{"compound": "In3Se4", "space_group": "R-3m", "system": "lutetium at the indium position (Lu(In)) (6-fold site), on 1 of 12 sublattice sites", "method": "vdW-DF-C09", "remark": "doubtful: it includes the strain energy of another functional's geometry", "energy of substitution [eV]": -2.54}
{"compound": "Al4AuPt", "space_group": "P4/mmm", "system": "cadmium at the aluminum position (Cd(Al)), on 1 of 16 sublattice sites", "method": "SCAN+rVV10", "remark": "doubtful: it includes the strain energy of another functional's geometry", "energy of substitution [eV]": 1.36}
{"compound": "FeAsO4", "space_group": "P-1", "system": "Co substituting for Fe, 1 in 10", "method": "HSE", "energy of substitution [eV]": 1.35}
{"compound": "Pd2Si", "space_group": "P31m", "system": "magnesium at the palladium position (Mg(Pd)) (4-fold site), on 1 of 18 sublattice sites", "method": "HSE", "remark": "doubtful: it includes the strain energy of another functional's geometry", "energy of substitution [eV]": 1.27}
{"compound": "Mg2ZrRh", "space_group": "F-43m", "system": "Cd substituting for Mg (next to 4 Mg and 4 Zr), 1 in 16", "method": "r2SCAN+SOC", "energy of substitution [eV]": -0.29}
{"compound": "Y2IrNi3As4", "space_group": "P-4m2", "system": "Si substituting for As (site 1 of 3), 1 in 16", "method": "SCAN+rVV10", "remark": "doubtful: it includes the strain energy of another functional's geometry", "energy of substitution [eV]": -0.22}
{"compound": "CuZnP2O7", "space_group": "C2", "system": "F substituting for O (site 1 of 4), 1 in 28", "method": "GGA-PBEsol", "energy of substitution [eV]": 0.30}
{"compound": "Ga3Fe", "space_group": "P42/mnm", "system": "tantalum at the iron position (Ta(Fe)), on 1 of 8 sublattice sites", "method": "r2SCAN+rVV10", "remark": "doubtful", "energy of substitution [eV]": 1.69}
{"compound": "CuSbSe", "space_group": "P213", "system": "tin at the antimony position (Sn(Sb)), on 1 of 8 sublattice sites", "method": "TM", "remark": "doubtful: it includes the strain energy of another functional's geometry", "energy of substitution [eV]": -0.53}
{"compound": "GaB4P5", "space_group": "Imm2", "system": "Si substituting for B (site 1 of 2), 1 in 12", "method": "HSE", "remark": "doubtful: the cell isn't fully relaxed", "energy of substitution [eV]": 1.74}
{"compound": "Bi5SbS3Te6", "system": "selenium at the tellurium position (Se(Te)) (site 2 of 6) in a sheet, on 1 of 12 sublattice sites", "method": "r²SCAN", "remark": "doubtful: the cells may differ in a second way, such as a distortion that only some of them made, so their differences needn't come from the stated change", "energy of substitution [eV]": -0.49}
{"compound": "Cr3NaO8", "space_group": "C2/m", "system": "nitrogen at the oxygen position (N(O)) (site 3 of 3), on 1 of 24 sublattice sites", "method": "r2SCAN+rVV10", "energy of substitution [eV]": 4.16}